Calculated properties

When IrI2Cl in C2/m is calculated with PBEsol, on the structure from r2SCAN+rVV10, of the electrons alone, the n_PBEsol is 2.577 and the PBEsol-calculated refractive-index anisotropy Δn is 0.731.
We ran PBEsol, on the structure from r2SCAN+D4, of the electrons alone on HgF2 in Fm-3m and found that its n_PBEsol is 1.987 and its PBEsol-calculated refractive-index anisotropy Δn is 0.000.